Ti₅Sn in P6̄2m, no. 189; r2SCAN; D(EF) with spin-orbit interaction 1.01 per eV per atom